DFT results

Calculations on GaInHf2 in P4/mmm, No. 123 with DFT-r2SCAN yield a ΔH_f of -0.37 eV atom⁻¹.
With DFT-r2SCAN, we obtain for TlCe3 in Pm-3m, No. 221 a ΔH_f of -0.27 eV atom⁻¹.
Calculations on Fe11WLa in Imm2, No. 44 with DFT-r2SCAN yield a ΔH_f of 0.12 eV atom⁻¹.
Calculations on Fe2CaCl8 in C2/c, No. 15 with r2SCAN+U+rVV10 yield a ΔH_f of -1.46 eV atom⁻¹.
Calculations on HfTh2Ca3As6 in C2/m, No. 12 with r2SCAN+rVV10 yield a ΔH_f of -1.49 eV atom⁻¹.
Calculations on WScC2 in P63/mmc, No. 194 with DFT-r2SCAN yield a ΔH_f of -0.46 eV atom⁻¹.
With DFT-r2SCAN, we obtain for Sn3VNb12 in Pmmm, No. 47 a ΔH_f of -0.18 eV atom⁻¹.
Calculations on Na4RaBr6 in Cmcm with r2SCAN+rVV10 yield a ΔH_f of -1.97 eV atom⁻¹.
With DFT-r2SCAN, we obtain for Re5Pr12C15 in P-62m, No. 189 a ΔH_f of -0.37 eV atom⁻¹.
With DFT-r2SCAN, we obtain for PtPd2Mg3 in P-3m1, No. 164 a ΔH_f of -0.79 eV atom⁻¹.
With DFT-r2SCAN, we obtain for Pt6Rh2Ni in C2/m, No. 12 a ΔH_f of -0.04 eV atom⁻¹.
With DFT-r2SCAN, we obtain for Ag2Y6S in P21/c, No. 14 a ΔH_f of -0.63 eV atom⁻¹.
With DFT-r2SCAN, we obtain for Ce2UNpN4 in P2/m a ΔH_f of -1.64 eV atom⁻¹.
With DFT-r2SCAN, we obtain for Ga2FeMg6 in P-62m, No. 189 a ΔH_f of 0.00 eV atom⁻¹.
Calculations on Al5CuNiLa in Imm2, No. 44 with DFT-r2SCAN yield a ΔH_f of -0.53 eV atom⁻¹.
With DFT-r2SCAN, we obtain for Mo6V3Nb in P-1, No. 2 a ΔH_f of -0.09 eV atom⁻¹.
With r2SCAN+rVV10, we obtain for CuRhBa2 in P63/mmc, No. 194 a ΔH_f of -0.17 eV atom⁻¹.
With r2SCAN+U, we obtain for Cu3FeP4O16 in Pm, No. 6 a ΔH_f of -1.79 eV atom⁻¹.
When Ca2SiO4 (β (larnite), P21/c) is measured, the formation enthalpy is -2255 kJ/mol (298.15 K). With DFT-r2SCAN, we obtain for dicalcium silicate in C2/c, No. 15 a ΔH_f of -3.27 eV atom⁻¹.
Calculations on HfCo3Si2 in P6/mmm with DFT-r2SCAN yield a ΔH_f of -0.56 eV atom⁻¹.
With DFT-r2SCAN, we obtain for Ni9CrSi2 in P4/mmm, No. 123 a ΔH_f of -0.27 eV atom⁻¹.
With DFT-r2SCAN, we obtain for Al2AmCmO6 in Imm2, No. 44 a ΔH_f of -3.38 eV atom⁻¹.
Calculations on AlZnMgSc in F-43m, No. 216 with DFT-r2SCAN yield a ΔH_f of -0.27 eV atom⁻¹.
With DFT-r2SCAN, we obtain for AlZnPt2Ca in I-4m2, No. 119 a ΔH_f of -0.93 eV atom⁻¹.
With r2SCAN+U+rVV10, we obtain for V2TlKBr8 in R-3, No. 148 a ΔH_f of -1.10 eV atom⁻¹.
With r2SCAN+rVV10, we obtain for C30H28N2O14Zn3 in P-1, No. 2 a ΔH_f of -0.47 eV atom⁻¹.
Calculations on Zn2Ru2CaC in P4/mmm, No. 123 with DFT-r2SCAN yield a ΔH_f of -0.19 eV atom⁻¹.
Calculations on In5SnSb3Te in P1 with r2SCAN+rVV10 yield a ΔH_f of -0.20 eV atom⁻¹.
With r2SCAN+rVV10, we obtain for C3H5KO4 in P21/c, No. 14 a ΔH_f of -0.93 eV atom⁻¹.
With DFT-r2SCAN, we obtain for Pd4TiSc in Cmcm, No. 63 a ΔH_f of -0.73 eV atom⁻¹.
With DFT-r2SCAN, we obtain for SnCuRhZr in F-43m, No. 216 a ΔH_f of -0.57 eV atom⁻¹.
Calculations on Hf5La in P-62m, No. 189 with DFT-r2SCAN yield a ΔH_f of 0.16 eV atom⁻¹.